Simulation summary

orthorhombic Cu1 Ga1 S1 Te1 (I2$_1$2$_1$2$_1$), keeping the CuAlSTe lattice / r²SCAN / lowest optical phonon at the zone centre (negative if imaginary) 59.42 cm⁻¹